CdGeAsP (space group I212121) by HSE06 -> computed E_gap 1.1 eV